{"formula": "diamond cubic Si", "case": "Osᵢ center, charge +1, spin 1/2, about D2d symmetry, nucleus: Si with 4 Si at 2.35 to 2.36 Å, 4.53 Å from the atom with the most spin, mean of 4 alike", "xc": "r²SCAN on HSE06 geometries", "remark": "sensitive to the k-mesh; the isotropic part lacks core polarization", "Si-29 contact hyperfine constant [MHz]": -24.4, "anisotropic part b of the silicon-29 hyperfine interaction (where A∥ = a + 2b) [MHz]": -2.12}